Simulation summary

Sn3C (R-3m) was studied in r²SCAN, where its electronic DOS in a window of about ±0.2 eV centered on the Fermi energy equals 0.365 states/eV per atom, its ħω_p (directional average) equals 7.336 eV, its Drude plasma frequency for light polarized in the basal plane equals 8.007 eV, its c-axis unscreened plasma energy equals 5.764 eV, its ρ × λ (directional average) equals 10.73 10⁻¹⁶ Ω m² and its bulk resistivity × MFP, basal plane equals 9.602 10⁻¹⁶ Ω m².